Calculated properties

HSE06 ΔSCF on r2SCAN geometries run on a-Ga-Zn-O (cation ratio Ga:Zn = 1:1), O atom (of a hydroxyl; neighbours Ga at 1.88 Å (which has 4 O), Zn at 1.94 Å (4 O); H at 0.981 Å; 0.98 Å from the defect) at interstitial H (charge +1; as a hydroxyl; nearest metals Zn at 2.3 Å, Zn at 2.3 Å, Ga at 2.4 Å, Zn at 2.5 Å and Ga at 3.0 Å) (remark: a learned potential made the glass; without the cell's charged background, about 0.2 eV higher per unit of positive charge) finished: core-level O 1s binding-energy shift (relative to its element's mean in the defect-free film) = 1.69 eV
HSE06 ΔSCF on r2SCAN geometries run on a-In-Ga-O (cation ratio In:Ga = 1:5), O atom (of a hydroxyl; neighbours Ga at 1.98 Å (which has 6 O), In at 2.23 Å (7 O); H at 0.964 Å; 0.96 Å from the defect) at interstitial H (charge -1; as a hydroxyl; nearest metals Ga at 2.6 Å, In at 2.7 Å, Ga at 2.8 Å, Ga at 3.1 Å and Ga at 3.2 Å) (remark: a learned potential made the glass; metals trap two of the electrons, and in HSE06 such forms are almost never as stable as charge +1; includes a lasting rearrangement of the glass; without the cell's charged background, about 0.2 eV higher per unit of positive charge) finished: core-level O 1s binding-energy shift (relative to its element's mean in the defect-free film) = 0.65 eV
PBEsol ΔSCF on r2SCAN geometries run on monoclinic Ga2O3, S_{O}-N_{O}, charge +3, on the O site with 3 Ga at 1.84 to 1.94 Å, atom: O with 1 S at 1.66 Å and 2 Ga at 1.93 to 2.26 Å, 1.7 Å from the defect (remark: such values missed their lab check) finished: core-level O 1s binding-energy shift (relative to the same site in the perfect crystal) = 2.41 eV, core-level O 1s binding-energy shift (relative to the mean over O's sites in the perfect crystal) = 2.19 eV
LAK ΔSCF on r2SCAN geometries run on a-In-Zn-O (cation ratio In:Zn = 1:3), O atom (of a hydroxyl; neighbours Zn at 2.03 Å (which has 4 O), Zn at 2.11 Å (3 O), Zn at 2.16 Å (4 O); H at 0.969 Å; 0.97 Å from the defect) at interstitial H (charge -1; as a hydroxyl; nearest metals Zn at 2.4 Å, Zn at 2.4 Å, Zn at 2.7 Å, Zn at 2.8 Å and Zn at 2.9 Å) (remark: a learned potential made the glass; it may ionize in a larger cell; metals trap two of the electrons, and in HSE06 such forms are almost never as stable as charge +1; includes a lasting rearrangement of the glass; without the cell's charged background, about 0.2 eV higher per unit of positive charge) finished: core-level O 1s binding-energy shift (relative to its element's mean in the defect-free film) = 1.61 eV
HSE06 ΔSCF on r2SCAN geometries run on amorphous In-Ga-Zn oxide (In:Ga:Zn = 10:1:1), hydroxyl's O at interstitial H (charge +1) (remark: a learned potential made the glass; without the cell's charged background, about 0.2 eV higher per unit of positive charge; some sites aren't minima in HSE06; some sites include a lasting rearrangement of the glass) finished: core-level O 1s binding-energy shift (relative to its element's mean in the defect-free film, mean over 28 sites) = 1.55 eV, core-level O 1s binding-energy shift (relative to its element's mean in the defect-free film, lowest of 28 sites) = 0.79 eV, core-level O 1s binding-energy shift (relative to its element's mean in the defect-free film, highest of 28 sites) = 2.35 eV, core-level O 1s binding-energy shift (relative to its element's mean in the defect-free film, mean over the 6 sites where it's bonded to 2 In) = 1.47 eV, core-level O 1s binding-energy shift (relative to its element's mean in the defect-free film, mean over the 7 sites where it's bonded to 2 In and 1 Zn) = 1.61 eV, core-level O 1s binding-energy shift (relative to its element's mean in the defect-free film, mean over the 13 sites where it's bonded to 3 In) = 1.62 eV
HSE06 ΔSCF on r2SCAN+rVV10 geometries run on hydroxylated wz-ZnO(0001) (5.6 μ-OH nm⁻²), O atom (bonded to C, and to Zn of the surface; accepting an H bond from O; one of 2 alike) of intact adsorbed CO2, surface coverage 0.92 nm⁻² (remark: not checked against measurements; the slab has an unscreened polarization field; a bond of the surface opens) finished: core-level O 1s binding-energy shift (relative to O bonded to C in gaseous CO2) = -7.07 eV
LAK ΔSCF on r2SCAN geometries run on a-In-Zn-O (cation ratio In:Zn = 2:1), O atom (neighbours Zn at 1.98 Å (which has 4 O), In at 2.17 Å (5 O), In at 2.21 Å (6 O), In at 2.32 Å (6 O); 2.87 Å from the defect) at interstitial H (charge -1; as H on metal; nearest metals In at 1.8 Å, Zn at 2.2 Å, Zn at 2.5 Å, In at 2.7 Å and In at 3.0 Å) (remark: not checked against measurements; a learned potential made the glass; usually not the lowest form at this charge; includes a lasting rearrangement of the glass; without the cell's charged background, about 0.2 eV higher per unit of positive charge) finished: core-level O 1s binding-energy shift (relative to its element's mean in the defect-free film) = -0.03 eV
LAK ΔSCF on r2SCAN geometries run on monoclinic HfO2(010) film contacted on both sides by Mo(110), O atom (bonded to 2 Hf at 2.08 to 2.10 Å and 2 Mo at 2.15 to 2.23 Å; 2.9 Å from the defect's centre; 1.8 Å into the monoclinic HfO2(010) from the electrode's outer plane) at N on O's site (1.4 Å outside the electrode's outer plane) in a stack (remark: atoms' shifts narrowly missed their lab check; one small model of the interface) finished: core-level O 1s binding-energy shift (relative to the same atom without the defect) = 0.10 eV
PBEsol ΔSCF on HSE06 geometries run on ZrO2 on Al2O3 (both amorphous), O atom (bonded to 3 Al at 1.81 to 1.83 Å; 2.4 Å from the defect's centre; 3.9 Å into the amorphous Al2O3 from the other interface) at an O vacancy (charge 0; 5.2 Å into the amorphous Al2O3 from the interface) in a stack (remark: atoms' shifts narrowly missed their lab check; one small model of the interface; includes this model's interface dipole) finished: core-level O 1s binding-energy shift (relative to the mean line inside the amorphous ZrO2 without the defect) = 0.95 eV, initial-state part of the O 1s shift (relative to the mean line inside the amorphous ZrO2 without the defect) = -0.12 eV, final-state (screening) part of the O 1s shift (relative to the mean line inside the amorphous ZrO2 without the defect) = 1.07 eV
r2SCAN ΔSCF run on a-Ga-Zn-O (cation ratio Ga:Zn = 5:1), O atom (of a hydroxyl; neighbours Ga at 1.85 Å (which has 4 O), Zn at 2.12 Å (4 O); H at 0.982 Å; 0.98 Å from the defect) at interstitial H (charge +1; as a hydroxyl; nearest metals Ga at 2.3 Å, Zn at 2.4 Å, Zn at 2.8 Å, Ga at 3.0 Å and Ga at 3.3 Å) (remark: a learned potential made the glass; without the cell's charged background, about 0.2 eV higher per unit of positive charge) finished: core-level O 1s binding-energy shift (relative to its element's mean in the defect-free film) = 1.09 eV
r2SCAN ΔSCF on HSE06 geometries run on SiO2 layer on the 4H-SiC(11-20) surface, O atom (bonded to 1 C at 1.47 Å and 1 Si at 1.65 Å with an angle of 111°; 2.1 Å from the defect's centre; 0.5 Å into the amorphous SiO2 from the interface) at an O vacancy (charge +2; 0.6 Å into the amorphous SiO2 from the interface) in a stack (remark: atoms' shifts narrowly missed their lab check; one small model of the interface) finished: core-level O 1s binding-energy shift (relative to the same atom without the defect) = 1.94 eV
r2SCAN ΔSCF on HSE06 geometries run on Al2O3 on InGaZn4O7 (both amorphous), O atom (bonded to 3 Al at 1.82 to 1.96 Å; 4.5 Å from the defect's centre; 5.3 Å into the amorphous Al2O3 from the interface) at an O vacancy (charge 0; 5.1 Å into the amorphous Al2O3 from the interface) in a stack (remark: atoms' shifts narrowly missed their lab check; one small model of the interface) finished: core-level O 1s binding-energy shift (relative to the mean line inside the amorphous Al2O3 without the defect) = -0.03 eV
PBEsol ΔSCF on r2SCAN+rVV10 geometries run on Ru(0001) with 1 ML of H in fcc sites, O atom (in a molecule with no bond to the surface; bonded to C) of intact adsorbed benzaldehyde, surface coverage 0.99 nm⁻² (remark: not checked against measurements; a charge-transfer final state, so the main line may lie higher) finished: core-level O 1s binding-energy shift (relative to O bonded to C in gaseous benzaldehyde, after adding the adsorbate-free surface's work function) = -1.86 eV
r2SCAN ΔSCF run on amorphous 3:1:2 indium-gallium-zinc oxide, O atom (neighbours Ga at 1.87 Å (which has 4 O), In at 2.10 Å (5 O), In at 2.21 Å (6 O); 2.52 Å from the defect) at an O vacancy with one H 2.8 Å away (charge -1; as H on metal; the missing O was bonded to 2 In, 1 Ga and 1 Zn; the metals nearest to the vacant site are In at 1.5 Å, In at 2.1 Å, Zn at 2.2 Å, Ga at 2.2 Å and Ga at 3.4 Å) (remark: not checked against measurements; a learned potential made the glass; metals trap two of the electrons, and in HSE06 such forms are almost never as stable as charge +1; without the cell's charged background, about 0.2 eV higher per unit of positive charge) finished: core-level O 1s binding-energy shift (relative to its element's mean in the defect-free film) = 0.49 eV
HSE06 ΔSCF on r2SCAN geometries run on amorphous In-Ga-Zn oxide (In:Ga:Zn = 1:2:1), hydroxyl's O at interstitial H (charge +1) (remark: a learned potential made the glass; without the cell's charged background, about 0.2 eV higher per unit of positive charge; some sites include a lasting rearrangement of the glass) finished: core-level O 1s binding-energy shift (relative to its element's mean in the defect-free film, mean over the 5 sites where it's bonded to 1 In and 1 Ga) = 1.44 eV, core-level O 1s binding-energy shift (relative to its element's mean in the defect-free film, mean over the 3 sites where it's bonded to 1 In, 1 Ga and 1 Zn) = 1.71 eV
HSE06 ΔSCF run on SiO2 on Si(001) (model 3), O atom (bonded to 2 Si at 1.61 to 1.67 Å with an angle of 134°; 3.0 Å from the defect's centre; 1.4 Å into the amorphous SiO2 from the interface) at a Si dangling bond (backed by three Si, a centre of the Pb family) with B in place of the Si (charge -1; spin moment 1 μB; 1.1 Å into the Si from the interface) in a stack (remark: atoms' shifts narrowly missed their lab check; one small model of the interface; the mean of any spin-split line) finished: core-level O 1s binding-energy shift (relative to the mean line inside the amorphous SiO2 without the defect) = -1.45 eV
PBEsol ΔSCF on r2SCAN geometries run on TiN(111)–orthorhombic Hf0.5Zr0.5O2–TiN(111) sandwich structure with its oxygen content raised by 5.6 atoms/nm², O atom (bonded to 2 Hf at 2.11 to 2.33 Å, 1 Zr at 2.21 Å and 1 La at 2.36 Å; bonded to the added La; 4.1 Å into the orthorhombic Hf0.5Zr0.5O2 from the electrode's outer plane that the polarization points away from) at La on Zr's site (2.9 Å into the orthorhombic Hf0.5Zr0.5O2 from the electrode's outer plane that the polarization points away from) in a stack (remark: atoms' shifts narrowly missed their lab check; one small model of the interface; the oxide has a head-to-head domain wall) finished: core-level O 1s binding-energy shift (relative to the same atom without the defect) = -0.33 eV, initial-state part of the O 1s shift (relative to the same atom without the defect) = -0.38 eV, final-state (screening) part of the O 1s shift (relative to the same atom without the defect) = 0.05 eV
PBEsol ΔSCF on HSE06 geometries run on Al2O3 on InGaZnO4 (both amorphous), O atom (bonded to 3 Ga at 1.87 to 1.95 Å; 3.5 Å from the defect's centre; 3.9 Å into the amorphous InGaZnO4 from the interface) at N on O's site with added H (charge 0; 0.7 Å into the amorphous InGaZnO4 from the interface) in a stack (remark: atoms' shifts narrowly missed their lab check; one small model of the interface; includes a wider rearrangement of the stack) finished: core-level O 1s binding-energy shift (relative to the same atom without the defect) = -0.01 eV, initial-state part of the O 1s shift (relative to the same atom without the defect) = 0.00 eV, final-state (screening) part of the O 1s shift (relative to the same atom without the defect) = -0.01 eV
HSE06 ΔSCF on r2SCAN+rVV10 geometries run on OH-terminated amorphous InGaZnO4 (6.9 OH nm⁻²), O atom (in C8H19N2OW; bonded to H and W; accepting an H bond from O) of the adsorbed product of the step O-W(NtBu)2(NMe2)* + H2O → O-W(NtBu)2(OH)* + HNMe2 (earlier: W(NtBu)2(NMe2)2 binds at O-H and loses NMe2 as HNMe2), surface coverage 0.86 nm⁻² (remark: not checked against measurements; one small patch, and a learned potential made the glass; the surface is metastable, as it has a lower form; the product may have lower forms) finished: core-level O 1s binding-energy shift (relative to O bonded to 2 H in gaseous H2O) = -3.29 eV
r2SCAN ΔSCF run on a-In-Ga-O (cation ratio In:Ga = 1:1), O atom (of those within 4 Å) whose 1s level changes most at an O vacancy (charge 0) (remark: not checked against measurements; a learned potential made the glass; some sites may ionize in a larger cell; some sites aren't minima in HSE06; some sites include a lasting rearrangement of the glass) finished: core-level O 1s binding-energy shift (relative to its element's mean in the defect-free film, mean over the 3 sites where it's bonded to 2 In and 2 Ga) = 0.11 eV, core-level O 1s binding-energy shift (relative to its element's mean in the defect-free film, mean over the 3 sites where it's bonded to 3 In) = -0.51 eV, core-level O 1s binding-energy shift (relative to its element's mean in the defect-free film, mean over the 3 sites where it's bonded to 3 In and 1 Ga) = -0.04 eV, core-level O 1s binding-energy shift (relative to its element's mean in the defect-free film, mean over the 5 sites where it's bonded to 1 In and 2 Ga) = -0.18 eV
r2SCAN ΔSCF on HSE06+D3(BJ) geometries run on non-crystalline SiO2 on top of a single MoS2 monolayer, O atom (bonded to 2 Si at 1.62 Å with an angle of 129°; 5.3 Å from the defect's centre; 6.3 Å into the amorphous SiO2 from the interface) at an O vacancy (charge 0; 2.7 Å into the amorphous SiO2 from the interface) in a stack (remark: atoms' shifts narrowly missed their lab check; one small model of the interface) finished: core-level O 1s binding-energy shift (relative to the mean line inside the amorphous SiO2 without the defect) = -0.15 eV
r2SCAN ΔSCF on r2SCAN+rVV10 geometries run on bare TiO2 anatase (101) surface, O atom (bonded to C and Al, and to Ti of the surface) of intact adsorbed AlMe2(OiPr), surface coverage 0.86 nm⁻² (remark: not checked against measurements) finished: core-level O 1s binding-energy shift (relative to O bonded to C and Al in gaseous AlMe2(OiPr)) = -0.01 eV, initial-state part of the O 1s shift (relative to O bonded to C and Al in gaseous AlMe2(OiPr)) = 1.75 eV, final-state (screening) part of the O 1s shift (relative to O bonded to C and Al in gaseous AlMe2(OiPr)) = -1.76 eV
HSE06 ΔSCF on r2SCAN geometries run on a-In-Zn-O (cation ratio In:Zn = 1:2), O atom (neighbours Zn at 1.94 Å (which has 4 O), Zn at 1.95 Å (4 O), Zn at 2.06 Å (4 O), In at 2.07 Å (5 O)), melt-quench model no. 6, without defects (remark: not checked against measurements; a learned potential made the glass) finished: core-level O 1s binding-energy shift (relative to its element's mean in the defect-free film) = 0.16 eV
LAK ΔSCF on r2SCAN geometries run on a-In-Ga-O (cation ratio In:Ga = 2:1), O atom (of a hydroxyl; neighbours In at 2.19 Å (which has 6 O), In at 2.34 Å (6 O), In at 2.49 Å (6 O); H at 0.979 Å; 0.98 Å from the defect) at interstitial H (charge +1; as a hydroxyl; nearest metals In at 2.5 Å, In at 2.7 Å, In at 2.7 Å, In at 2.8 Å and In at 2.9 Å) (remark: a learned potential made the glass; without the cell's charged background, about 0.2 eV higher per unit of positive charge) finished: core-level O 1s binding-energy shift (relative to its element's mean in the defect-free film) = 1.36 eV
PBEsol ΔSCF on r2SCAN geometries run on hexagonal La2O3 [P-3m1], interstitial O next to interstitial O, charge -2, on the O site with 6 La at 2.73 Å, atom: O with 6 La at 2.50 to 2.62 Å and 8 O at 2.65 to 3.10 Å, part of the defect (remark: such values missed their lab check) finished: core-level O 1s binding-energy shift (relative to the mean over O's sites in the perfect crystal) = -1.11 eV
r2SCAN ΔSCF on r2SCAN+rVV10 geometries run on F-terminated amorphous HfO2 (6.7 F nm⁻²), O atom (bonded to C) of intact adsorbed CO2, surface coverage 0.84 nm⁻² (remark: not checked against measurements; one small patch, and a learned potential made the glass; the surface is metastable, as it has a lower form; a bond of the surface opens; less sure, as electrons probably drifted into a level that the hole pulls down) finished: core-level O 1s binding-energy shift (relative to O bonded to C in gaseous CO2) = -0.16 eV, final-state (screening) part of the O 1s shift (relative to O bonded to C in gaseous CO2) = -1.40 eV
HSE06 ΔSCF on r2SCAN geometries run on alpha-Al2O3, O_{i}-La_{Al}, charge 0, atom: O with 1 O at 1.44 Å, 2 Al at 1.83 to 1.97 Å and 1 La at 2.51 Å, bonded to the defect's own O (remark: such values missed their lab check) finished: core-level O 1s binding-energy shift (relative to the perfect crystal) = 1.60 eV
HSE06 ΔSCF on r2SCAN+rVV10 geometries run on TMS-functionalized α-cristobalite SiO2(101) with 2.4 O-TMS and 2.4 OH per nm², O atom (in COS; bonded to C, and to Si of the surface; accepting an H bond from O) of reacted COS (turned into C2H3OS (with CH3 from the slab, on Si)), surface coverage 0.61 nm⁻² (remark: not checked against measurements; one of several forms of this termination; other products may be lower) finished: core-level O 1s binding-energy shift (relative to O bonded to C in gaseous COS) = -2.58 eV
r2SCAN ΔSCF on HSE06 geometries run on Al2O3 on InGa3Zn2O8 (both amorphous), O atom (bonded to 1 Ga at 1.74 Å and 1 Zn at 1.81 Å with an angle of 123°; 4.0 Å from the defect's centre; 0.8 Å into the amorphous InGa3Zn2O8 from the interface) at N on O's site with added H (charge +6; 1.6 Å into the amorphous InGa3Zn2O8 from the interface) in a stack (remark: atoms' shifts narrowly missed their lab check; one small model of the interface; includes a wider rearrangement of the stack; an unsure alignment) finished: core-level O 1s binding-energy shift (relative to the mean line inside the amorphous InGa3Zn2O8 without the defect) = -0.03 eV
HSE06 ΔSCF run on m-HfO2(001) on a-SiO2, O atom (bonded to 4 Hf at 2.16 to 2.30 Å; 3.1 Å from the defect's centre; 5.2 Å into the monoclinic HfO2 from the interface) at interstitial H (charge +1; 5.6 Å into the monoclinic HfO2 from the interface) in a stack (remark: atoms' shifts narrowly missed their lab check; one small model of the interface) finished: core-level O 1s binding-energy shift (relative to the same atom without the defect) = 0.32 eV
LAK ΔSCF on r2SCAN geometries run on amorphous 2:1:2 indium-gallium-zinc oxide, O atom (neighbours Ga at 1.83 Å (which has 4 O), Ga at 1.93 Å (5 O), In at 2.30 Å (5 O), In at 2.58 Å (7 O)), melt-quench model no. 5, without defects (remark: not checked against measurements; a learned potential made the glass) finished: core-level O 1s binding-energy shift (relative to its element's mean in the defect-free film) = 0.41 eV
LAK ΔSCF on r2SCAN geometries run on amorphous In-Zn oxide (In:Zn = 5:1), O atom (neighbours In at 2.01 Å (which has 6 O), In at 2.12 Å (6 O), In at 2.16 Å (5 O); 2.68 Å from the defect) at interstitial H (charge -1; as H on metal; nearest metals In at 1.8 Å, Zn at 1.9 Å, In at 2.8 Å, Zn at 2.9 Å and In at 2.9 Å) (remark: not checked against measurements; a learned potential made the glass; usually not the lowest form at this charge; without the cell's charged background, about 0.2 eV higher per unit of positive charge) finished: core-level O 1s binding-energy shift (relative to its element's mean in the defect-free film) = -0.59 eV